r2SCAN meta-GGA gives BaNiO2 in Cmcm (+2.4% shear strain between [001] and [010]) a lowest optical phonon at the zone centre (negative if imaginary) of 37.65 cm⁻¹.
DFT (PBEsol) gives Si5C in Imm2, no. 44 (4.5 GPa) a density of states within about 0.2 eV of the Fermi level of 0.094 states/eV per atom, a Drude plasma energy (mean over directions) of 1.970 eV and a resistivity times mean free path, ρλ (mean over directions) of 67.47 10⁻¹⁶ Ω m².